First-principles data

* SnGe2Si4 (R3m), neutral V_Si defect (site 5 of 8), 42-atom cell: DFT (r2SCAN) largest atomic shift in the host crystal 2.049 Å
* BeCu2Br4 (I-42m), (100) surface, 8.4 Å film: sX-LDA EA 3.28 eV